Calculations on a Zn atom (bonded to 4 O at 1.90 to 2.03 Å) in amorphous indium zinc oxide with an atomic In:Zn ratio of 1:1 (undefected host, quenched structure no. 2) with DFT (r2SCAN) (remark: such values missed their lab check; a learned potential made the glass) yield an electric quadrupole interaction constant C_Q(⁶⁷Zn) of 14.7 MHz and a η_Q of 0.58. With DD-PBE0 on HSE06 geometries, we obtain for Rh on Ga's site in InGaZnO4 [P2/m] (Ga and Zn ordered in rows, charge +1, spin 1/2, about Cs symmetry, nucleus: Zn with 4 O at 1.96 to 2.06 Å, 3.42 Å from the atom with the most spin, mean of 2 alike) an eQV_zz/h (⁶⁷Zn) of 17.3 MHz and a net unpaired spin inside the atomic Voronoi polyhedron of 0.006 electrons. With DFT (r2SCAN), we obtain for Sb on S's site in zinc-blende ZnS [F-43m] a Bader charge on Sb for defect charge state q = +1 of -0.14 e and a Bader charge on Sb for defect charge state q = -1 of -0.57 e. With DFT-PBEsol, we obtain for N₄Si₃ [P6₃/m] (β-Si₃N₄ prototype, triaxial tension with principal stresses σ_1 = σ_2 = σ_3) a negative pressure −P at an average linear strain of 0.8% of 5.52 GPa, a negative pressure −P at an average linear strain of 2% of 12.8 GPa, a negative pressure −P at an average linear strain of 4% of 22.6 GPa, a negative pressure −P at an average linear strain of 6% of 30.0 GPa, a negative pressure −P at an average linear strain of 8% of 35.3 GPa and a negative pressure −P at an average linear strain of 10% of 38.9 GPa. Calculations on W migration by the vacancy mechanism in TiC [Fm-3m] (on Ti's site, paired with a vacancy of Ti) with RPBE on r2SCAN geometries (remark: the same calculation in r2SCAN missed its lab check; a lower, disordered structure isn't counted; a lower path may be missing) yield an activation energy of diffusion at a fixed vacancy concentration of 5.48 eV. Calculations on the reaction AlH3Cl* → AlH3* + Cl* on Ru(0001) with harmonic transition-state theory on optB88-vdW//rev-vdW-DF2 (remark: the same calculation in rev-vdW-DF2 missed its lab check on barriers; DFT didn't follow the whole path) yield a log10 k_f(200 °C) in s⁻¹ of 4.5, a log10 k_f(300 °C) in s⁻¹ of 6.0, a log10 k_f(400 °C) in s⁻¹ of 6.9 and a log10 of the backward rate constant in site⁻¹ s⁻¹ at 300 °C and unit coverages of 9.3. Calculations on an O atom (bonded to 3 In; 2.96 Å from the defect) at an O vacancy holding two H (charge 0; as two H on metals; the missing O was bonded to 3 In and 1 Ga; nearest metals Ga at 1.9 Å, In at 2.3 Å, In at 2.6 Å, In at 2.6 Å and Ga at 3.3 Å) in amorphous indium gallium zinc oxide with an atomic ratio of In:Ga:Zn = 2:1:2 with DFT (r2SCAN) (remark: not checked against measurements; a learned potential made the glass; with the core hole its sign may differ) yield an initial-state ΔBE(O 1s) vs. the O mean in the defect-free film of -0.10 eV and a defect-induced initial-state shift in the O 1s binding energy of the same atom of 0.05 eV. With DFT (r2SCAN), we obtain for an atom of arsenic in place of silicon at the coincidence boundary between (0001)-oriented titanium and the Si-terminated (111) face of CoSi₂ (energetically preferred site, coverage of one solute per 0.86 nm², surface cells matched 7:12, misorientation 10.9°, Ti in-plane strains -2.2% and -2.2%) (remark: an idealized interface, with no sites tried inside the Ti; the partner has distorted; the host has moments that may be an artifact; the interface was relaxed in a higher electronic state) a distance between the arsenic solute and its closest cobalt neighbor of 2.29 Å, a distance between the arsenic solute and its closest titanium neighbor of 2.58 Å, a distance between the arsenic solute and its closest silicon neighbor of 2.73 Å and a Voronoi cell volume of the As solute of 13.8 Å^3. With r2SCAN on r2SCAN+rVV10 geometries, we obtain for 2H-MoSe2 (P63/mmc) with Nb on 3.12% of the Mo sites (5.0×10²⁰ cm⁻³) (bulk layered crystal, periodic array of neutral dopants, at the undoped r2SCAN+rVV10 lattice, no spin-orbit coupling) (remark: not checked against measurements) a VBM shift upon doping, with host-core alignment of 0.051 eV, a retained spectral weight at the valence band maximum (VBM) of 97 %, a Nb-projected weight of the valence-band edge of 2.8 %, a doping-induced conduction band edge shift (aligned at the host cores) of 0.025 eV, a spectral weight retained by the conduction band edge of 98 % and a Nb character of the CBM of 0.6 %. With B2GP-PLYP-D3(BJ)//ωB97X-D3(BJ), we obtain for the SiCl(NH₂)₂ + Cl channel of gas-phase SiCl₂(NH₂)₂ dissociation (remark: not checked against measurements) a bond cleavage energy at 0 K of 4.87 eV. Calculations on [Pb(NH₃)₄(H₂O)]²⁺ + NH₃ ⇌ [Pb(NH₃)₅]²⁺ + H₂O in water with ωB97M-V/SMD//B3LYP-D4 with 12 explicit outer waters plus a DLPNO-CCSD(T) correction found without them (remark: the same calculation in ωB97M-V/SMD missed its lab check; the method's mean absolute error on like measurements is 2.3 log units) yield a log K for binding at 25 °C of 1.2. Calculations on gaseous Te(OH)2 (name: dihydroxotellurium) with binary-encounter-Bethe (BEB) theory on Hartree-Fock orbitals with an ωB97M-V threshold (remark: not checked against measurements) yield a total EI cross section (10 eV) of 0.364 Å², a total EI cross section (12 eV) of 0.879 Å², a total EI cross section (15 eV) of 1.69 Å², a total EI cross section (20 eV) of 3.31 Å², a total EI cross section (30 eV) of 5.67 Å² and a total EI cross section (50 eV) of 7.57 Å². With rev-vdW-DF2//r2SCAN+rVV10, we obtain for initially clean bixbyite Y₂O₃(111) after adsorption of 0.5 HF/nm² (1.94 nm² slab cell) a shift of the vacuum level from the unmodified surface, relative to the potential deep in the slab of -0.15 eV. With HISS + one-dimensional multiphonon theory with HSE06 coupling, we obtain for the Sn_Ge–Hᵢ center in Ge (total magnetic moment 1 μB for q = 0 and 0 μB for q = -1) (remark: one charge is never the lowest (negative U); from an extrapolated curve; near or past the s-wave limit, so it only shows fast capture; such values missed their lab check badly, and real capture can be far faster) a direct multiphonon hole capture cross-section at 300 K, charge state -1 of 1.5e-16 cm². Calculations on C₂H₂ on Si₀.₅Ge₀.₅(100)-(2×1):H, one H on every dimer atom (adsorbed without dissociation, 0.82/nm²) with r2SCAN+rVV10 (remark: one random arrangement of the alloy; at best metastable, as a reacted form is lower in r2SCAN+rVV10; some Bader basins are ill defined) yield an adsorbate net charge from Bader analysis of 0.00 e. Calculations on a V_O center in baddeleyite-type HfO₂ (O site with 4 Hf ligands, mean bond length 2.20 Å, net spin moment 1 μB when the charge is +1 and 0 μB when it is 0, metastable geometry at charge +1) with hybrid DFT (HSE06) (remark: the host also self-traps holes; such barriers missed their lab check, and real ones can be far lower) yield a classical h⁺ capture barrier (CCD curve crossing, q_initial = 0) of 1.96 eV and a nonradiative hole capture barrier in the Marcus approximation, charge state 0 before capture of 1.78 eV. Calculations on In₉Ni₄Y₁₁ [Cmmm] (relaxed using the r2SCAN functional, c the shortest axis and b the longest) with hybrid DFT (HSE06) yield a ballistic conductance per unit area across the (001) plane of 0.381 ×10¹⁵ S/m², a ballistic conductance per unit area across the (100) plane of 0.180 ×10¹⁵ S/m², a ballistic conductance per unit area across the (010) plane of 0.144 ×10¹⁵ S/m², a ballistic conductance per unit area across the (110) plane of 0.174 ×10¹⁵ S/m², a ballistic conductance per unit area across the (101) plane of 0.375 ×10¹⁵ S/m² and a ballistic conductance per unit area across the (011) plane of 0.378 ×10¹⁵ S/m². Calculations on La2C3 [I-43d] (r2SCAN structure) with HSE06 + Boltzmann transport with a constant relaxation time (remark: the same calculation in r2SCAN missed its lab check on Hall coefficients for a constant mean free path) yield an ordinary low-field Hall coefficient R_H at 295 K (negative for electrons) of 0.851 ×10⁻¹⁰ m³/C. Calculations on the CHCHCCO/Ir(111) adsorption system with rev-vdW-DF2 (remark: this method missed its lab check) yield an energy of formation from CH₄(g), H₂O(g) and H₂(g) of 4.37 eV. With rev-vdW-DF2, we obtain for atomic silicon adsorbed on rhodium (211) with silicon preadsorbed at 20.6 atoms/nm² (slab cell with a surface area of 1.07 nm²) (remark: the surface itself rearranges; the layer rearranges into a lower form than its reference; an adsorbed state may be short-lived; the layer has a lower arrangement that the search missed) a q_ads (Bader) of 0.10 e, a work function change upon adsorption, ΔΦ of -0.06 eV and an ω_max of the adsorbate (harmonic) of 281 cm⁻¹. With scalar-relativistic r2SCAN, we obtain for an isolated system of one neutral boron atom and one neutral chlorine atom (lowest of the calculated electronic states) a highest occupied molecular orbital energy at a separation of 1.3 Å of -5.13 eV and a highest occupied molecular orbital energy at a separation of 1.4 Å of -5.40 eV. Calculations on the Si_Zn–V_Zn center in OZn (charge +1, spin 1/2, about C1 symmetry, nucleus: Zn with 4 O at 1.94 to 2.00 Å, 2.0 Å from the atom with the most spin, the lower in isotropic coupling's size of 2 such) with PBEsol on HSE06 geometries (remark: the isotropic part lacks core polarization) yield an isotropic hyperfine coupling constant of ⁶⁷Zn of -13.6 MHz and an axial component (A∥ − A_iso)/2 of the ⁶⁷Zn hyperfine tensor of -1.74 MHz. Calculations on an In atom (in Cl2In; bonded to 2 Cl, and to Co and 2 Si of the surface) of reacted InCl3 (split into Cl2In (on Co and Si) and Cl (on Co and Si)) on adsorbate-free CoSi₂(111) cut to expose an intact Si-Co-Si sandwich layer (surface coverage 0.91 nm⁻²) with r2SCAN ΔSCF on r2SCAN+rVV10 geometries (remark: its lab check passed, but had no case like this; its calibration, in a metal, may not carry over; other products may be lower) yield an In 3d5/2 binding energy (referenced to the Fermi level, calibrated to one measured line) of 444.61 eV. With HSE06 ΔSCF on r2SCAN+rVV10 geometries, we obtain for a surface Si atom (bonded to 3 O, and to O of the adsorbate; 3.4 Å below the adsorbate-free surface's top heavy atom) beside reacted MeCHO (inserted into a surface Si-O bond) on amorphous SiO₂ with 4.1 F atoms/nm² (surface coverage 0.69 nm⁻²) (remark: its lab check passed, but had no case like this; one small patch, and a learned potential made the glass; the surface is metastable, as it has a lower form; other products may be lower) a Si 2p3/2 BE (vs. E_vac of the adsorbate-free surface, one-point calibration to experiment) of 109.23 eV and a Si 2p3/2 CLS relative to the substrate component of -0.34 eV. Calculations on an O vacancy occupied by a single H atom in amorphous In-Ga-Zn-O (In:Ga:Zn = 3:1:2) with DFT (r2SCAN) (remark: a learned potential made the glass; not checked against measurements) yield a standard deviation among sites of the energy per H to fill the vacancy from gaseous H₂, empty vacancy at q = 0, filled vacancy at q = +1, Fermi level at the conduction band edge of 0.46 eV and a standard deviation among sites of the energy per H to fill the vacancy from gaseous H₂, empty vacancy at q = +2, filled vacancy at q = +1, Fermi level at the conduction band edge of 0.41 eV. Calculations on Nb(CH₃)₃Cl₂ + BH₃ → NbH(CH₃)₃Cl + BH₂Cl (gas-phase ligand exchange) with PW6B95-D3(BJ)//ωB97X-D3(BJ) (remark: not checked against measurements) yield a ΔH_r(T = 298 K) of 66.7 kJ/mol. With ωB97M-V/C-PCM//B3LYP-D4, we obtain for the aqueous cleavage of the Ti-N bond of Ti(OH)3-NHTi(OH)3 (a cluster model of the oxidised surface of a nitride of Ti) by NH2OH (by its O) (1 M etchant, 3 more waters treated explicitly, bond from the metal to the incoming group forms first) (remark: this method missed its lab check; no saddle was found, so a constrained structure stands in for it; includes the metal's uptake of water; the metal may hold too few waters; forms with a further bridge, which can be much lower, were left out) a G(TS3, Ti-N breaking) − ΣG(isolated reactants) at 25 °C of -5.3 kJ/mol. Calculations on Ge-doped rutile TiO₂ (4 Ge replacing Ti in 8 formula units) (one SQS supercell relaxed to zero stress, Cm symmetry, parent rutile axes, a ≤ b) with r2SCAN+rVV10 (remark: not checked against measurements; undoped rutile TiO2 comes out much too soft; includes local shifts around the defects) yield an average polar displacement of Ti along a of 0.019 Å, a mean Ti polar displacement ⟨u_b⟩ of 0.019 Å and an average polar displacement of Ti along c of 0.002 Å. Calculations on V_O with added N near the a-HfO₂/a-InGaZn₄O₇ interface (1.8 angstroms inside the InGaZn₄O₇ (amorphous) from interface 1) with TASK (remark: one site in one model; a metastable level in HSE06; the same calculation in HSE06 missed its lab check) yield an E_t − E_v (0/-1), a-InGaZn₄O₇ of 1.23 eV. Calculations on a bilayer of H-WSTe (S-W-Te from the bottom) on MoSe2 midway between AbA BaB and AbA CbC stacking (site order bottom to top, uppercase = anion, coherently strained layers) with HSE06-D3(BJ) on r2SCAN+rVV10 geometries (remark: not checked against measurements; sensitive to the layer spacing, which this method didn't relax) yield a relative stacking energy (AbA BaB set to zero) of 28.18 meV per unit cell. With scalar-relativistic MP2, we obtain for an isolated system of one neutral strontium atom and one neutral palladium atom (zero of energy at infinitely separated atoms, lowest electronic state obtained) (remark: not checked against measurements) an interatomic potential at 1.1 Å of 118.0 eV, an interatomic potential at 1.2 Å of 73.38 eV, an interatomic potential at 1.3 Å of 45.59 eV, an interatomic potential at 1.4 Å of 27.89 eV, an interatomic potential at 1.5 Å of 16.54 eV and an interatomic potential at 1.6 Å of 9.283 eV. With r2SCAN ΔSCF on r2SCAN+rVV10 geometries, we obtain for a Cl atom (in Cl3Hf; bonded to Hf; Cl-Hf 2.33 Å) of reacted HfCl4 (split into Cl3Hf (on Al and Ru) and Cl (on Al and Ru)) on bare RuAl(110) surface (surface coverage 1.00 nm⁻²) (remark: its lab check passed, but had no case like this; other products may be lower) a Cl 2p3/2 binding energy (referenced to the Fermi level, calibrated to one measured line) of 198.50 eV.